Computed values

According to TM, Ti3CrSe8 (space group P-3m1) has a DOS within ~0.4 eV of EF of 0.321 states/eV per atom, a spin polarisation in the vicinity of the Fermi level of 37.17 % and a largest atomic spin magnetic moment of 2.676 μB.
According to DFT (PBEsol), Ni4Te3SO4 (space group I4mm) (spins alternating (110) planes) has a DOS within ~0.4 eV of EF of 0.651 states/eV per atom, a spin polarisation in the vicinity of the Fermi level of -12.29 %, a largest atomic spin magnetic moment of 0.878 μB and an energy with respect to the ferromagnetically initialized state of 0.02 meV per Ni atom.
At the HSE06 hybrid DFT level, MoW3Rh8 (space group P-1) shows a DOS within ~0.4 eV of EF of 0.532 states/eV per atom.
According to mTASK, V3ZrS8 (space group R-3m) has a DOS within ~0.4 eV of EF of 0.365 states/eV per atom, a spin polarisation in the vicinity of the Fermi level of 89.11 % and a largest atomic spin magnetic moment of 1.486 μB.
According to DFT (PBEsol), Cr3CP (space group Cmcm) (spins alternating (100) planes) has a DOS within ~0.4 eV of EF of 1.014 states/eV per atom, a largest atomic spin magnetic moment of 0.200 μB and a ΔE vs. ferromagnetic start of 0.81 meV per Cr atom.
According to r2SCAN meta-GGA, Ru3GaGe2 (space group P6/mmm) (P6/mmm order with 30% unlike pairs) has a DOS within ~0.4 eV of EF of 1.135 states/eV per atom.
At the r2SCAN meta-GGA level, Cr3FeCo4 (space group I4/mmm) (-3% biaxial strain in the (001) plane) (remark: doubtful) shows a DOS within ~0.4 eV of EF of 0.883 states/eV per atom and a largest atomic spin magnetic moment of 2.523 μB.
According to r²SCAN+rVV10, ordered LaCuZn0.5Cd0.5 (space group P-3m1) has a DOS within ~0.4 eV of EF of 0.725 states/eV per atom.
According to HISS+SOC, ordered NbS0.5Se0.5Te (space group P3m1) (+1% biaxial strain in the (0001) plane, other dimensions held) has a DOS within ~0.4 eV of EF of 0.464 states/eV per atom.
According to AM05, C14 TaCo2 has a DOS within ~0.4 eV of EF of 1.418 states/eV per atom.
At the r2SCAN meta-GGA level, Li2MgNi3H9 (space group P-3m1) (+3% biaxial strain in the (0001) plane, other dimensions held) shows a DOS within ~0.4 eV of EF of 0.142 states/eV per atom and a mean in-plane stress (negative in compression) of 6.632 GPa.
According to HSE06 hybrid DFT, Ba2Nb5O9 (space group P4/mmm) (+2.25% biaxial strain in the (100) plane, other dimensions held) has a DOS within ~0.4 eV of EF of 0.114 states/eV per atom, an energy relative to the unstrained structure of 18.34 meV atom⁻¹ and a mean in-plane stress (negative in compression) of 9.183 GPa.